First-principles data

Crystal & System & Theory & Remark & Principal ¹⁸³W hyperfine value (smallest in size) [MHz] & Principal ¹⁸³W hyperfine value (middle in size) [MHz] & Principal ¹⁸³W hyperfine value (largest in size) [MHz] \\
\hline
4H-silicon carbide & interstitial W atom, 4H polytype, charge +3, spin 1/2, about Cs symmetry, nucleus: W with 6 C at 1.98 to 2.48 Å and 5 Si at 2.25 to 2.50 Å, part of the defect and with the most spin & HSE & transition-metal guests' couplings missed their lab check; much of the isotropic part may be the PAW potential's error; the PAW potential made test molecules' isotropic parts too large; the orbital term is left out, and may be large; the isotropic part lacks core polarization; in a test radical the isotropic part was over 25% off the all-electron value & -62.5 & -63.2 & -113 \\